## Mg2Zn3S5(100) surface (Imm2), 7.7 Å thick
HISS results
theoretical bandgap energy: 4.4 eV

## MgScPd6 (P4/mmm), neutral Mg vacancy, 32-site supercell
HSE12s results
density of states within about 0.4 eV of the Fermi energy: 0.553 states/eV per atom

## ZnCdSn2S2Cl4 (C2/m)
rev-vdW-DF2 results
orientationally averaged effective hole mass (harmonic average): 1.345 mₑ
ΔH_mix relative to CdSnSCl2 (Cmcm) and ZnSnSCl2 (Cmcm): -3.457 meV/atom

## Sc5TiIn6 (Immm)
DFT-r2SCAN results
remark: doubtful
net spin moment: 0.3 μB per atom